First-principles data

crystal & space group & system & theory & result \\
\hline
Ba6MgF14 & R-3 & (21-31) surface & DFT-r2SCAN & ionization potential 7.34 eV \\
NiAs-type RhBi & P63/mmc & (21-30) surface & DFT-r2SCAN & specific surface energy 0.93 J/m2 \\
CoPd5Si3 & Amm2 & - & a learned potential, harmonic, on a structure that the potential relaxed and DFT didn't & minimum optical mode frequency at Γ from a machine-learning force field (MLFF, imaginary modes negative) 50 cm-1; highest zone-centre mode wavenumber from an ML force field neglecting LO/TO splitting 385 cm-1; phonon ω$_{min}$ over cell-doubling q (ML potential, < 0 if imaginary) -72 cm-1; frequency of the most unstable phonon mode with a machine-learned interatomic potential (negative, or 0 if all modes are stable) -72 cm-1; maximum phonon frequency (machine-learning potential) 440 cm-1 \\
Mg$_2$Pd$_2$H & Cmce, No. 64 & (001) face & DFT-r2SCAN & electron work function 4.05 eV \\
BaCa$_2$MnPHF$_4$ & R3m, No. 160 & - & DFT-HSE06 & computed E$_g$^dir 2.05 eV \\
Mn$_4$Ir$_2$Pd$_5$Cu & P4/mmm, No. 123 & - & DFT-r2SCAN & density 11.70 g/cm^3; energy of cohesion 4.54 eV atom⁻¹; N(E$_F$) 0.463 per eV per atom \\
LuFeCuGe$_2$ & I$\bar{4}$m2, No. 119 & - & DFT-PBEsol & ΔH$_f$ -0.43 eV atom⁻¹ \\
ScIrS3 & Pnma & - & r2SCAN+rVV10 & density 6.46 g/cm^3; energy relative to competing phases 134 meV/atom; energy of cohesion 5.44 eV atom⁻¹ \\
YGePo & P$\bar{3}$m1, No. 164 & - & DFT-r2SCAN & negative of the reaction energy for N$_2$ uptake 3.71 eV per molecule; relative mass taken up as N$_2$ in the first step 1.3 % \\
LaVS$_4$ & P$\bar{1}$, No. 2 & - & r2SCAN+rVV10 & magnetization M 0.00 μ_B/atom \\
NaLiC2O4·8H2O & P-1 & - & DFT-HSE06 & computed E$_g$^dir 5.48 eV \\
BiBO3 & R-3c & - & DFT-HSE06 & computed E$_g$^dir 4.44 eV \\
CaZn$_3$S$_4$ & Pmn2$_1$, No. 31 & - & DFT-r2SCAN & density 3.67 g/cm^3; energy relative to competing phases 39 meV/atom; energy of cohesion 3.60 eV atom⁻¹ \\
Cu$_4$I$_3$Br & Cm, No. 8 & - & DFT-r2SCAN & density 4.81 g/cm^3; energy relative to competing phases 11 meV/atom; energy of cohesion 2.83 eV atom⁻¹ \\
Fe$_9$Si & I4$_1$/a, No. 88 & (001) face & DFT-r2SCAN & electron work function 3.73 eV \\
V3Rh2 & I4/mmm & (103) surface & DFT-r2SCAN & specific surface energy 2.38 J/m2 \\
Mg$_3$MoN$_4$ & P$\bar{1}$, No. 2 & (1$\bar{2}$1) face & DFT-PBEsol & specific surface energy 1.08 J/m2 \\
ZnMnGeO$_4$ & Pnma, No. 62 & - & r2SCAN+U & incompressibility 128 GPa \\
Na$_3$CrO$_4$ & Pmn2$_1$, No. 31 & - & r2SCAN+U & computed E$_g$^dir 0.68 eV \\
NaCr$_3$O$_8$ & P2$_1$/c, No. 14 & - & r2SCAN+U & magnetization M 0.00 μ_B/atom \\
Ba$_2$Mg$_3$O$_5$ & C2/m, No. 12 & - & DFT-r2SCAN & ΔH$_f$ -2.81 eV atom⁻¹ \\
Be$_{11}$CN$_6$ & R3, No. 146 & - & DFT-r2SCAN & magnetization M 0.00 μ_B/atom \\
Ti$_2$NbAl$_2$ & P2$_1$/m, No. 11 & - & DFT-r2SCAN & ΔH$_f$ -0.39 eV atom⁻¹ \\
Th3TlC & Pm-3m & - & DFT-r2SCAN & magnetization M 0.00 μ_B/atom \\